- amorphous Ga-Zn oxide (Ga:Zn = 1:5), Ga atom (bonded to 4 O; 3.78 Å from the defect) at an O vacancy holding one H (charge +1; as H on metal; the missing O was bonded to 4 Zn; nearest metals Zn at 1.8 Å, Zn at 1.9 Å, Zn at 1.9 Å, Zn at 2.7 Å and Ga at 3.8 Å): r²SCAN (remark: not checked against measurements; a learned potential made the glass; without the cell's charged background, about 0.2 eV higher per unit of positive charge; with the core hole its sign may differ) initial-state ΔBE(Ga 1s) vs. the Ga mean in the defect-free film 0.21 eV, Ga 1s binding energy shift in the initial-state approximation, relative to the same atom without the defect 0.08 eV